AM05 gives B19 MoPt (under biaxial strain of -2.4% in the (010) plane) a near-Fermi-level density of states (DOS, window half-width ≈ 0.2 eV) of 0.766 states/eV per atom, an average v<sub>F</sub> of 3.496 10⁵ m/s, an E<sub>strained</sub> − E<sub>unstrained</sub> of 35.05 meV atom⁻¹ and an average in-plane stress (tensile positive) of -15.62 GPa.

DFT (LDA) gives TaO (space group R-3m) (at 16 GPa) a near-Fermi-level density of states (DOS, window half-width ≈ 0.2 eV) of 0.386 states/eV per atom and an average v<sub>F</sub> of 8.530 10⁵ m/s.

WC predicts that CoGa2Al6 (space group P-62m) has a near-Fermi-level density of states (DOS, window half-width ≈ 0.2 eV) of 0.265 states/eV per atom.

DFT (LDA) predicts that Ga<sub>5</sub>N<sub>4</sub>As (space group Imm2) has a near-Fermi-level density of states (DOS, window half-width ≈ 0.2 eV) of 0.063 states/eV per atom.